{"compound": "Si", "system": "Bi-H pair (Bi_Si–H_i), charge 0, C3v symmetry, local vibrational mode: the 2nd highest of 2, a bend or wag of H across its bond to Si, 2-fold degenerate", "method": "r2SCAN meta-GGA", "fraction of the mode's kinetic energy localized on the defect's H atom": 0.98}
{"compound": "wurtzite GaN", "space_group": "P63mc", "system": "interstitial N, charge -1, Cs symmetry, local vibrational mode: the highest of 5, mainly a stretch of N-N", "method": "r2SCAN meta-GGA", "fractional contribution to the kinetic energy of the mode from one nitrogen atom located 1.45 Å from the defect nitrogen": 0.55, "fraction of the mode's kinetic energy localized on the defect's N atom": 0.44, "polar angle θ of the displacement relative to c (defect N) [°]": 49}